crystal  case  method  remark  mean size of the quadrupole coupling C_Q of ⁶⁷Zn, highest of 8 quenched samples [MHz]  1σ of the mean absolute ⁶⁷Zn C_Q over 8 quenched samples [MHz]  gallium-71 mean absolute C_Q (average of 8 quenched samples) [MHz]  average magnitude of the ⁷¹Ga quadrupole coupling constant C_Q, minimum of 8 quenched samples [MHz]  mean size of the quadrupole coupling C_Q of ⁷¹Ga, highest of 8 quenched samples [MHz]  1σ scatter of the mean quadrupole coupling constant magnitude C_Q of ⁷¹Ga over 8 quenched samples [MHz]
a-In–Ga–Zn–O with cation ratio In:Ga:Zn = 1:4:1  defect-free  LAK on r2SCAN geometries  such values missed their lab check; a learned potential made the glass  26.6  2.2  16.2  15.8  17.4  0.5